DFT results

1. Si8CGe7 [P1], neutral Si-on-Ge antisite (site 2 of 4), 32-atom cell, from the pure elements: DFT-LDA (remark: doubtful: it includes the strain energy of another functional's geometry) formation enthalpy 0.04 eV
2. (0001) trigonal Te surface [P3₁21], 8.0 Å thick: DFT (PBEsol) separation of the film's two opposite outermost atomic planes 5.616 Å
3. nitratine (NNaO₃), Zn_Na, on 1 of 8 sublattice sites: PBE+D3 (remark: doubtful: the moment doesn't fit the electron count, so bands are partly filled on this k-mesh) net magnetic moment of the simulation cell (spin only) 0.789 Bohr magnetons, maximum local spin moment 0.058 Bohr magnetons
4. In3Sb [Pm-3m], neutral Sb vacancy, 32-atom cell: DFT-LDA mean radial displacement of the defect's first coordination shell (positive outward) -0.067 Å, displacement d_max of the most displaced host atom 0.067 Å
5. Ni2AlSb [Pmm2], (110) surface, 9.6 Å film: PET-OMat-S (machine-learned potential) surface energy σ 0.58 J m⁻²
6. body-centered cubic Mo, Hf_Mo, on 1 of 32 sublattice sites: DFT (PBEsol) density of states N(E) averaged over approximately EF ± 0.4 eV 0.637 states/eV per atom
7. phenacite-type Ge₃N₄, neutral V_N (site 1 of 2), 28-atom simulation cell: DFT-LDA (remark: doubtful) net magnetic moment of the simulation cell (spin only) 0.428 Bohr magnetons, maximum local spin moment 0.091 Bohr magnetons
8. (100) AlIn₂Sb₃ surface [I4̄m2], 6.8 Å thick: DFT (PBEsol) ionization potential (IP) 4.68 eV